{"compound": "SrCaPbMoO6", "space_group": "Pc, no. 7", "system": "element: Mo", "method": "r²SCAN", "field gradient Vzz at Mo [10²¹ V/m²]": -6.18, "asymmetry η of the gradient at Mo": 0.42, "quadrupole coupling of ⁹⁵Mo [MHz]": 3.29, "frequency of ⁹⁵Mo's highest NQR line [MHz]": 0.95}